DFT results

tetragonal SrCdIn₂Sn (I4mm)
functional: r2SCAN
density of states within about 0.2 eV of the Fermi energy: 0.277 states/eV per atom
direction-averaged Drude plasma frequency: 3.489 eV
ab-plane unscreened plasma frequency: 3.908 eV
Drude plasma energy ħω_p along the c axis: 2.447 eV
orientation-averaged ρλ product: 32.57 10⁻¹⁶ Ω m²
basal-plane ρλ: 26.94 10⁻¹⁶ Ω m²

tetragonal VZrCN (P4/nmm)
functional: PBEsol
bulk modulus K: 264 GPa

orthorhombic La₄Zn₄AsP₃ (Imm2)
functional: PET-OMat-S (machine-learned potential)
volume per atom: 21.6 Å3/atom

trigonal GaSb₂BAs₄ (P3m1)
functional: HSE06
density of states within about 0.2 eV of the Fermi energy: 0.325 states/eV per atom